Calculated properties

a single Zn adatom at an A step (with a square microfacet) of Hf(0001) by PBEsol => energy at the step's foot relative to the terrace -0.464 eV
gas-phase protolysis Cu(acac)2 + HN(CH3)2 → Cu(N(CH3)2)(acac) + Hacac, Hacac: acetylacetone (enol), acac: acetylacetonate by transition-state theory with Eckart tunneling on ωB97M-V//ωB97X-D3(BJ) (remark: this method missed its lab check on rates) => log10 of the rate constant in cm³ molecule⁻¹ s⁻¹ (100 °C, high-pressure limit) -24.4, log10 of the rate constant in cm³ molecule⁻¹ s⁻¹ (200 °C, high-pressure limit) -22.2, log10 of the rate constant in cm³ molecule⁻¹ s⁻¹ (300 °C, high-pressure limit) -20.7, log10 of the rate constant in cm³ molecule⁻¹ s⁻¹ (400 °C, high-pressure limit) -19.7
B-Ta2O5 in C2/c, Pd on Ta's site, with the pure elements as reservoirs by rev-vdW-DF2 with HSE06 band edges (remark: not checked against measurements) => formation energy with Fermi level in mid gap 9.66 eV, most stable charge with Fermi level in mid gap -1 e
bare GaN(10-10), ordered monolayer of the phosphonic acid C7H9O3P (R-PO(OH)2 → RPO3H* + H*, R = benzyl, H* on a surface anion), 3.04 molecules per nm², 1 per cell by r2SCAN+rVV10 on rev-vdW-DF2 geometries (remark: not checked against measurements; protons moved, so the layer isn't quite the equation's product) => reaction energy per molecule (from the uncoated surface and the gas, negative if favourable) -5.99 eV
atomic fluorine occupying a subsurface interstice of aluminum/iridium-terminated IrAl(110), adsorbate density 5.9 F nm⁻² (3/cell), lowest-energy subsurface position of the weakest-bound atom for depths down to 2.15 Å, remaining adsorbates on the surface by rev-vdW-DF2 (remark: a whole plane shifted sideways, so it may depend on the slab's size) => height of F above the clean surface's top atoms -1.33 Å, distance from F to the nearest Al 1.85 Å, distance from F to the nearest Ir 2.19 Å, distance from F to the nearest other F of the layer 5.14 Å, Bader charge of F -0.91 e
thermally activated (plasma-free) ALD of Mo₅Si₃ on Mo₅Si₃(110) with Si termination, exposures in the order MoOCl₄, SiH₄, H₂, doses: 10 Pa for 2 s then 100 Pa for 10 s then 100 Pa for 10 s, with 5 s purges by a mean-field microkinetic model on rev-vdW-DF2 (worse than guessing on published processes) (remark: this model missed its lab check; saturation is unsure, as dense layers rebuild the surface; no growth of Mo5Si3, with solid SiO2 favoured; that may be false, as this functional puts deposition too far uphill) => net Mo growth per cycle (100 °C) 0.00 atoms/nm², net Si growth per cycle (100 °C) 0.00 atoms/nm², net Mo growth per cycle (200 °C) 0.00 atoms/nm², net Si growth per cycle (200 °C) 0.00 atoms/nm², net Mo growth per cycle (300 °C) 0.00 atoms/nm², net Si growth per cycle (300 °C) 0.00 atoms/nm²
amorphous oxide with a metal composition of In:Ga:Zn = 10:1:1, O atom (bonded to 4 In; 3.78 Å from the defect) at an O vacancy holding one H (charge -1; as H on metal; the missing O was bonded to 3 In; nearest metals In at 1.8 Å, In at 2.2 Å, In at 2.2 Å, In at 2.9 Å and In at 3.6 Å) by r2SCAN (remark: not checked against measurements; a learned potential made the glass; it may ionize in a larger cell; metals trap two of the electrons, and in HSE06 such forms are almost never as stable as charge +1; without the cell's charged background, about 0.2 eV higher per unit of positive charge; with the core hole its sign may differ) => initial-state O 1s binding-energy shift (relative to its element's mean in the defect-free film) -0.04 eV, initial-state O 1s binding-energy shift (relative to the same atom without the defect) -0.20 eV
bare Au(111) surface, ordered monolayer of the phosphonic acid C11H26NO3P (R-PO(OH)2 → RPO3H* + ½ H2, R = 11-aminoundecyl), 4.58 molecules/nm², 1 per cell by BEEF-vdW on rev-vdW-DF2 geometries (remark: not checked against measurements; without the herringbone reconstruction) => reaction energy per molecule (from the uncoated surface and the gas, negative if favourable) -0.70 eV, work function of the uncoated surface 5.34 eV
HfO2/SiO2 on Si0.75Ge0.25(001) strained to Si, O atom (bonded to 3 Si at 1.77 to 1.89 Å; 2.3 Å from the defect's centre; 1.9 Å into the amorphous SiO2 from the Si0.75Ge0.25/SiO2 interface at the channel's upper face) at a Si dangling bond (backed by one Ge, one O and one Si) with added S (charge +1; at the Si0.75Ge0.25/SiO2 interface at the channel's upper face) in a stack by r2SCAN ΔSCF on HSE06 geometries (remark: atoms' shifts narrowly missed their lab check; one small model of the interface; the alloy is an ordered stand-in; the defect has rebonded away from its first site) => core-level O 1s binding-energy shift (relative to the same atom without the defect) 1.66 eV
oxidation of the Si–Si bond in the silicon cluster model SiH₂F-SiH₃ by ClO⁻ in aqueous solution, with 3 extra water molecules treated explicitly, 1 mol L⁻¹ etchant, oxidation via a multistep mechanism by PBE0-D3(BJ)/SMD//B3LYP-D4 (remark: this method missed its lab check; rough, as its top isn't a saddle; only the oxidant's O transfer was searched, and its Cl transfer may be much faster) => Gibbs energy barrier at 25 °C (largest rise from the reactants or any minimum reached first) 41.6 kJ/mol, log10 of the Eyring rate per bond in s⁻¹ (25 °C, 1 mol/L of etchant) 5.5
OH-terminated α-cristobalite SiO₂(101) with 4.9 OH nm⁻² as single silanols, reaction Ge-O-H* + SiCl4 → Ge-O-SiCl3* + HCl (next cycle's ligand exchange; following O-H* + GeCl4 → O-GeCl3* + HCl and then O-GeCl3* + H2O → O-GeCl2(OH)* + HCl and then O-GeCl2(OH)* + H2O → O-GeCl(OH)2* + HCl and then O-GeCl(OH)2* + H2O → O-Ge(OH)3* + HCl; the grafted Ge is bonded to one O of the surface), 1.63 nm² supercell by RPBE//r2SCAN+rVV10 (remark: r2SCAN+rVV10 missed its lab check on barriers; a lower path may exist) => activation barrier (from the adsorbed state) 1.04 eV, transition-state energy (relative to the separated reactants) 1.29 eV, reverse barrier (from the adsorbed products) 1.19 eV, overall barrier (largest rise from any state to a later one, desorption included) 1.29 eV
wurtzite aluminum nitride in P6₃mc, (O_N + S_N) complex, charge 0, C1 symmetry, local vibrational mode: the only one, in a phonon gap by r2SCAN (remark: its lab check passed, but had no case like this) => isotope shift of the harmonic wavenumber (¹⁸O in place of ¹⁶O at the defect's O) -10.9 cm-1
the transition state of the gas-phase abstraction GeH4 + O → GeH3 + OH, triplet path by ωB97X-D3(BJ) => Ge-H distance (breaking bond) 1.58 Å, Ge-H Mayer bond order (breaking bond) 0.79, O-H distance (forming bond) 1.58 Å, O-H Mayer bond order (forming bond) 0.18
hydroxylated (0001) surface of α-Al₂O₃ with OH coverages of 5.1 nm⁻² (terminal) and 5.1 nm⁻² (bridging), C atom (bonded to O and 2 C; one of 2 alike) of intact adsorbed acetylacetone (enol), coverage = 0.73/nm2 by r2SCAN ΔSCF on r2SCAN+rVV10 geometries (remark: not checked against measurements; a bond of the surface opens) => initial-state part of the C 1s shift (relative to C bonded to O and 2 C in gaseous Hacac, C-O 1.25 Å, C-C 1.43 to 1.50 Å) 1.99 eV
Al(C₂H₅)₃ on Al-terminated Al₃Ti(110) with 7.1 Br atoms per nm² preadsorbed, surface cell area 1.4 nm² by optB88-vdW//rev-vdW-DF2 (remark: the same calculation in rev-vdW-DF2 missed its lab check on clean surfaces; the surface itself rearranges; the layer has a lower arrangement that the search missed; the search may have missed a lower arrangement of the layer; may include a further rebuilding of the surface) => adsorption energy (negative if bound) -0.92 eV
SrTiO₃ (strontium titanium oxide) in Pm3̄m, (111) facet, cubic perovskite structure, 15.8 Å slab, relaxed in the 1×1 cell, a cut that shares one atomic plane's atoms between the two sides, with O outermost on one side and Sr and O on the other, on the side cut with O outermost, for the Sr atom 1.97 Å below the outermost atom by r2SCAN (remark: in r2SCAN the structure is unstable, or nearly so, even before it's strained; may depend on the slab's thickness) => outward displacement from the bulk site 0.04 Å, lateral displacement from the bulk site 0.08 Å, Bader charge 1.63 e, shortest Sr-O distance 2.593 Å
lone Ag adatom on stepped Pd(111) at the B step (triangular microfacet) by transition-state theory on PBEsol (remark: the same calculation in r2SCAN+rVV10 missed its lab check on barriers; the program warned about an electronic state; only a scale, as the barrier is under 3 kT) => rate per path of hopping on the terrace (100 °C) 1e+11 s⁻¹, rate per path of hopping on the terrace (250 °C) 2.1e+11 s⁻¹, rate per path of hopping on the terrace (400 °C) 3.2e+11 s⁻¹
rhombohedral lanthanum aluminum oxide, Bi_La by r2SCAN with HSE06 band edges (remark: spin-orbit coupling matters here, and is left out; r2SCAN misplaces the host's 4f levels; a charge may not be stable; a less sure level; the host's gap may be too narrow) => transition level above valence band (-1/-2) 5.16 eV, transition level below conduction band (-1/-2) 0.16 eV
NaCl-type AlN with 25% Zn and 8.33% Mo substitution on the cation sublattice, 0 GPa, Al₃₂Zn₁₂Mo₄N₄₈ quasirandom supercell, single configuration by LDA (remark: the same calculation in r2SCAN+rVV10 missed its lab check; an electronic state is unsure; a structure has almost no gap, so the k-mesh may be too coarse) => energy relative to the wurtzite phase 229.3 meV per formula unit
Si(111), with one OH on each top Si atom, ordered monolayer of the silanetriol C10H7F17O3Si (O-H* + R-Si(OH)3 → O-Si(OH)2R* + H2O, R = 1H,1H,2H,2H-perfluorodecyl), 2.61 molecules/nm², 1 per cell by rev-vdW-DF2 (remark: the silanes aren't cross-linked) => number of gauche bonds in the tails 0 per cell, mean number of bonds to the surface 1 per molecule, bond length from the molecule's Si to the surface's O 1.62 Å
substitutional Si on the Ga site in freestanding GaTe monolayer by rev-vdW-DF2 (remark: not checked against measurements) => formation energy when neutral (from diamond-structure Si and solid Ga) 1.60 eV
cubic Y2O3 in Ia-3, Cu on Y's site, on the Y site with 6 O neighbours at a mean 2.28 Å, net spin 2 μB at charge 0 and 1 μB at charge -1, in a metastable form at charge 0 by DD-r2SCAN + one-dimensional multiphonon theory with HSE06 coupling (remark: the host also self-traps holes; from an extrapolated curve; such values missed their lab check badly, and real capture can be far faster) => direct multiphonon capture cross-section at 300 K (hole capture at charge -1) 1.1e-15 cm²
thermal atomic layer deposition of Ni₂Al₃ from sequential pulses of Ni(acac)2, AlI₃ and H₂ on the Al-terminated Ni₂Al₃(101̄1) surface, doses: 10 Pa for 2 s then 100 Pa for 10 s then 100 Pa for 10 s, with 5 s purges, acac: acetylacetonate by a mean-field microkinetic model on optB88-vdW//rev-vdW-DF2 (worse than guessing on published processes) (remark: this model missed its lab check; the precursor already loosens a ligand as it lands; the model has no sink for the precursor's carbon, so any that stays limits growth; saturation is unsure, as dense layers rebuild the surface; no growth of Ni2Al3, with solid Al2O3 favoured; that may be false, as this functional puts deposition too far uphill) => net Al growth per cycle (100 °C) 0.00 atoms/nm², net Ni growth per cycle (100 °C) 0.00 atoms/nm²
amorphous In-Ga oxide (In:Ga = 1:5), H on metal at an O vacancy holding one H (charge -1; with two electrons trapped on metals) by HSE06 on r2SCAN geometries (remark: such values missed their lab check, which had only other elements; a learned potential made the glass; some sites may ionize in a larger cell; some sites aren't minima in HSE06; some sites include a lasting rearrangement of the glass; most sites are probably less stable than at charge +1) => size of the quadrupole coupling C_Q of ²H (mean over 29 sites) 0.077 MHz, size of the quadrupole coupling C_Q of ²H (lowest of 29 sites) 0.037 MHz, size of the quadrupole coupling C_Q of ²H (highest of 29 sites) 0.116 MHz, scatter (1σ) of the size of the quadrupole coupling C_Q of ²H (over 29 sites) 0.019 MHz, size of the quadrupole coupling C_Q of ²H (mean over the 6 sites where it's bonded to 1 Ga) 0.078 MHz, size of the quadrupole coupling C_Q of ²H (mean over the 13 sites where it's bonded to 2 Ga) 0.084 MHz
amorphous phase of Ti₃₆Si₂₄N₄₀, quenched from the melt by PBEsol (remark: not fully relaxed; a learned potential made the glass) => density of states at the Fermi level 0.45 states/(eV atom)
amorphous In-Ga-Zn oxide (In:Ga:Zn = 3:2:1), O atom (bonded to 1 In, 1 Ga and 1 Zn; 2.54 Å from the defect) at an O vacancy with one H 2.0 Å away (charge -1; as H on metal; the missing O was bonded to 3 In and 1 Ga; the metals nearest to the vacant site are Ga at 1.8 Å, In at 1.8 Å, In at 2.2 Å, In at 2.4 Å and Ga at 3.8 Å) by HSE06 on r2SCAN geometries (remark: such values missed their lab check; a learned potential made the glass; it may ionize in a larger cell; metals trap two of the electrons, and in HSE06 such forms are almost never as stable as charge +1) => quadrupole coupling C_Q of ¹⁷O 5.50 MHz
second intermediate in the aqueous cleavage of the Si-O bond of Si(CH3)(OH)2-OSiH3 (a cluster model of a low-k organosilicate) by HF, 2 further explicit waters, etchant at 1 mol/L, associative path; at this point: adduct by B3LYP-D4/C-PCM => Si-O distance (bond to the leaving group) 2.031 Å, Si-F distance (new bond) 1.700 Å, angle between the new bond and the bond to the leaving group 174 degrees
4H-silicon carbide in P6₃mc, (B_C + Ge_Si) complex, 4H polytype, charge 0, spin 1/2, on the hexagonal site of Si and the quasi-cubic site of C, about C1 symmetry, nucleus: Si with 3 C at 1.87 to 1.90 Å and 1 B at 1.98 Å, 1.98 Å from the atom with the most spin by r2SCAN on HSE06 geometries (remark: the isotropic part lacks core polarization) => isotropic ²⁹Si hyperfine coupling a -22.6 MHz, axial ²⁹Si hyperfine coupling b (A∥ = a + 2b) -16.6 MHz
β-ZrF₄(100) plus one ZrF₄ formula unit, reaction Zr* + 4 F* + 3 HNMe2(g) → ZrF(NMe2)3(g) + 3 HF(g) at the added Zr atom (originally bonded to 6 F), 1.54 nm² surface cell by r2SCAN+rVV10 (remark: this method missed its lab check on which materials etch) => overall reaction energy per atom removed 5.58 eV
a-InGaZnO₄ surface at a coverage of 6.9 OH/nm², band of the bend of OH bonded to two Zn (mixed with the bend of OH bonded to Ga; bend of OH bonded to Al and Zn; the higher in wavenumber of 2 such; one mode per cell) at the reacting site after the step O-AlCl2* + H2O → O-AlCl(OH)* + HCl (earlier: AlCl3 monomer binds at O-H and loses Cl as HCl), cell area 1.2 nm² by rev-vdW-DF2 (remark: such values missed their lab check in r2SCAN+rVV10; one small patch, and a learned potential made the glass; the product may have lower forms) => harmonic wavenumber 853 cm-1
single Co adatom at a close-packed step of fcc Co(100) by RPBE => energy at the step's foot relative to the terrace -0.285 eV
reaction Co(EtCp)2* → Co(cyclo[C(CHCH3)CHCHCHCH])(EtCp)* + H* on Si-terminated CoSi2(111) precovered with 4.7 I per nm², surface cell area 1.49 nm² by harmonic transition-state theory on r2SCAN+rVV10//rev-vdW-DF2 (remark: the same calculation in rev-vdW-DF2 missed its lab check on clean surfaces' barriers; includes a transfer of charge that depends on the cell, and is probably overstated; may be too fast, as any rise to the separated fragments isn't counted) => log10 of the forward rate constant in s⁻¹ (200 °C) 2.4, log10 of the forward rate constant in s⁻¹ (300 °C) 4.3, log10 of the forward rate constant in s⁻¹ (400 °C) 5.6